1. Zr2AuZn2 [No. 127]: r2SCAN meta-GGA magnitude of e²qQ/h at the Au site 212 MHz, highest Au NQR frequency 106 MHz